{"formula": "Mg10LaPd2", "sg": "P-1, triclinic", "case": "neutral antisite Mg on the Pd sublattice (MgPd), 26-atom supercell", "xc": "r²SCAN+SOC", "average DOS within approximately ±0.4 eV of the Fermi level [states/eV per atom]": 0.485}